Q: What does PBEsol on HSE06 geometries give for a defect pair of a Ta-for-Zr substitution and a Sr-for-Zr substitution in monoclinic ZrO$_{2}$ (space group #14) (charge 0, spin 1/2, about C1 symmetry, nucleus: Zr with 7 O at 2.04 to 2.31 Å, 3.91 Å from the atom with the most spin) (remark: this charge is never the stable one; the isotropic part lacks core polarization)?
A: The axial hyperfine parameter b of ⁹¹Zr (defined by A∥ = a + 2b) is -4.05 MHz.

Q: What does hybrid DFT (HSE06) give for a defect pair of a Si-for-Hf substitution and a Si-for-Hf substitution in ordered Hf$_{0.5}$Zr$_{0.5}$O$_{2}$ (space group #7) (polar orthorhombic phase, Hf and Zr in alternate (001) planes, charge +1, spin 1/2, about C1 symmetry, nucleus: Zr with 7 O at 2.05 to 2.66 Å, 2.66 Å from the atom with the most spin) (remark: a lower, rearranged state exists; the isotropic part lacks core polarization)?
A: The axial hyperfine parameter b of ⁹¹Zr (defined by A∥ = a + 2b) is 0.16 MHz.